Computed values

r2SCAN meta-GGA run on TmCu2Ge2 (I4/mmm) finished: intraband plasma frequency Ω_p = 4.7 eV, RMS Fermi speed = 0.85 ×10⁶ m/s, logarithmic moment ω_ln of the Eliashberg function = 13 meV, root-mean-square phonon energy ħω_2 weighted by electron–phonon coupling = 16 meV, product λ⟨ω²⟩ of electron-phonon coupling strength and mean-square phonon energy = 66 meV², median phonon energy weighted by α²F(ω)/ω = 11 meV
r2SCAN meta-GGA run on LaPd5 (P6/mmm) finished: intraband plasma frequency Ω_p = 4.0 eV, RMS Fermi speed = 0.31 ×10⁶ m/s, logarithmic moment ω_ln of the Eliashberg function = 8.1 meV, root-mean-square phonon energy ħω_2 weighted by electron–phonon coupling = 11 meV, product λ⟨ω²⟩ of electron-phonon coupling strength and mean-square phonon energy = 80 meV², median phonon energy weighted by α²F(ω)/ω = 8.2 meV
r2SCAN meta-GGA run on PdRhSe4 (P2/m) finished: intraband plasma frequency Ω_p = 3.7 eV, RMS Fermi speed = 0.65 ×10⁶ m/s, density of states at the Fermi level for both spins = 0.25 per eV per atom, total e–ph coupling constant = 0.27, electron-phonon coupling parameter for transport = 0.29, λ_tr-weighted median phonon energy = 14 meV
r2SCAN meta-GGA run on HoRhGe2 (Immm) finished: intraband plasma frequency Ω_p = 3.3 eV, RMS Fermi speed = 0.57 ×10⁶ m/s, density of states at the Fermi level for both spins = 0.24 per eV per atom, total e–ph coupling constant = 0.34, electron-phonon coupling parameter for transport = 0.35, λ_tr-weighted median phonon energy = 12 meV
r2SCAN meta-GGA run on NiRhAs (P4/nmm) finished: plasma frequency along the a axis = 3.5 eV, c-axis plasma frequency = 2.9 eV
DFT (PBEsol) run on ZnMn2Te4 (Fd-3m) finished: ħω_p (majority spin) = 2.6 eV, majority-spin density of states at the Fermi level = 0.30 per eV per atom, λ_ep for majority-spin carriers = 0.61, majority-spin transport electron-phonon coupling constant = 0.61, spin-resolved plasma frequency (minority channel) = 1.2 eV, minority-spin density of states at the Fermi level = 0.19 per eV per atom
PBEsol+SOC run on YPt4Au (F-43m) finished: intraband plasma frequency Ω_p = 4.4 eV, RMS Fermi speed = 0.46 ×10⁶ m/s, density of states at the Fermi level for both spins = 0.61 per eV per atom, total e–ph coupling constant = 0.73, electron-phonon coupling parameter for transport = 0.79, λ_tr-weighted median phonon energy = 5.8 meV
r2SCAN meta-GGA run on Nb2W3Mo2 (R-3m) finished: intraband plasma frequency Ω_p = 6.6 eV, RMS Fermi speed = 0.80 ×10⁶ m/s, density of states at the Fermi level for both spins = 0.43 per eV per atom, total e–ph coupling constant = 0.23, electron-phonon coupling parameter for transport = 0.22, λ_tr-weighted median phonon energy = 22 meV
r2SCAN meta-GGA run on Hf2Pd (I4/mmm) finished: intraband plasma frequency Ω_p = 4.8 eV, RMS Fermi speed = 0.55 ×10⁶ m/s, logarithmic moment ω_ln of the Eliashberg function = 11 meV, root-mean-square phonon energy ħω_2 weighted by electron–phonon coupling = 13 meV, product λ⟨ω²⟩ of electron-phonon coupling strength and mean-square phonon energy = 57 meV², median phonon energy weighted by α²F(ω)/ω = 11 meV
r2SCAN meta-GGA run on CuAl (C2/m) finished: intraband plasma frequency Ω_p = 6.5 eV, RMS Fermi speed = 0.96 ×10⁶ m/s, logarithmic moment ω_ln of the Eliashberg function = 19 meV, root-mean-square phonon energy ħω_2 weighted by electron–phonon coupling = 26 meV, product λ⟨ω²⟩ of electron-phonon coupling strength and mean-square phonon energy = 160 meV², median phonon energy weighted by α²F(ω)/ω = 18 meV
r2SCAN meta-GGA run on LaNiZnSn2 (P4/nmm) finished: plasma frequency along the a axis = 4.7 eV, c-axis plasma frequency = 2.6 eV
r2SCAN meta-GGA run on BaSrSi2 (Amm2) finished: intraband plasma frequency Ω_p = 2.0 eV, RMS Fermi speed = 0.42 ×10⁶ m/s, density of states at the Fermi level for both spins = 0.27 per eV per atom, total e–ph coupling constant = 0.17, electron-phonon coupling parameter for transport = 0.19, λ_tr-weighted median phonon energy = 21 meV
r2SCAN meta-GGA run on MgPdAgIn (F-43m) finished: intraband plasma frequency Ω_p = 8.2 eV, RMS Fermi speed = 1.26 ×10⁶ m/s, logarithmic moment ω_ln of the Eliashberg function = 9.9 meV, root-mean-square phonon energy ħω_2 weighted by electron–phonon coupling = 13 meV, product λ⟨ω²⟩ of electron-phonon coupling strength and mean-square phonon energy = 59 meV², median phonon energy weighted by α²F(ω)/ω = 9.4 meV
r2SCAN meta-GGA run on ZrGe (Pnma) finished: intraband plasma frequency Ω_p = 2.4 eV, RMS Fermi speed = 0.49 ×10⁶ m/s, density of states at the Fermi level for both spins = 0.17 per eV per atom, total e–ph coupling constant = 0.13, electron-phonon coupling parameter for transport = 0.13, λ_tr-weighted median phonon energy = 19 meV
r2SCAN meta-GGA run on Ti4AlCN2 (P63/mmc) finished: intraband plasma frequency Ω_p = 2.1 eV, RMS Fermi speed = 0.21 ×10⁶ m/s, density of states at the Fermi level for both spins = 0.41 per eV per atom, total e–ph coupling constant = 0.45, electron-phonon coupling parameter for transport = 0.44, λ_tr-weighted median phonon energy = 37 meV
DFT (PBEsol) run on GdRh2B2C (I4/mmm) finished: ħω_p (majority spin) = 3.4 eV, majority-spin density of states at the Fermi level = 0.19 per eV per atom, λ_ep for majority-spin carriers = 0.39, majority-spin transport electron-phonon coupling constant = 0.39, spin-resolved plasma frequency (minority channel) = 3.0 eV, minority-spin density of states at the Fermi level = 0.20 per eV per atom